First-principles data

SevenNet-0 (machine-learned potential) predicts that TiAl in P2<sub>1</sub>/m has a formation energy of -0.4 eV per atom. In the lab, TiAl (P4/mmm) shows a formation enthalpy of -72.4 kJ/mol (from fcc Al and alpha-Ti).

r²SCAN gives RuPtZnAl in F-43m a formation energy of -0.7 eV per atom.

GGA-PBEsol predicts that ordered Al<sub>0.375</sub>In<sub>0.625</sub> in Amm2 has a formation energy of 0.2 eV per atom.

r2SCAN+rVV10 predicts that Cd<sub>6</sub>S<sub>3</sub>Se<sub>2</sub>Te in P3m1 has a formation energy of -0.7 eV per atom.

rev-vdW-DF2 predicts that Ca<sub>3</sub>In<sub>2</sub>Ge in Cmmm has a formation energy of -0.5 eV per atom.

PET-OMat-S (machine-learned potential) predicts that delta′-NbN has a formation energy of -1.1 eV per atom. As measured, NbN (phase not stated) has a formation enthalpy of -235.1 kJ/mol (298 K).

GGA-PBEsol predicts that Cs<sub>3</sub>TaS<sub>2</sub>Po<sub>2</sub> in Fmm2 has a formation energy of -0.9 eV per atom.

r²SCAN predicts that AgHg2GaS4 in I-42m has a formation energy of -0.4 eV per atom.

GGA-PBEsol predicts that ordered GaP<sub>0.6</sub>Sb<sub>0.4</sub> in R3m has a formation energy of -0.2 eV per atom.

HSE predicts that MoNi<sub>4</sub> in R-3m (remark: doubtful: the cell isn't fully relaxed) has a formation energy of 0.1 eV per atom.

WC gives TlCdRhI<sub>6</sub> in P312 a formation energy of -0.6 eV per atom.

GGA-PBEsol gives BaAg<sub>2</sub>As<sub>4</sub> in Fddd a formation energy of -0.3 eV per atom.

PET-OMAD-S (machine-learned potential) predicts that HfTaZnGa in I-4m2 has a formation energy of -0.2 eV per atom.

AM05 predicts that YRh<sub>2</sub>B<sub>2</sub> in Fddd (remark: doubtful: it includes the strain energy of another functional's geometry) has a formation energy of -0.7 eV per atom.

optB88-vdW gives Mn<sub>2</sub>NiMoO<sub>6</sub> in R3 (remark: doubtful: it includes the strain energy of another functional's geometry) a formation energy of -1.7 eV per atom.

PET-MAD-S 1.6 (machine-learned potential) gives Mg<sub>2</sub>HfZn<sub>3</sub> in P4/mmm a formation energy of -0.2 eV per atom.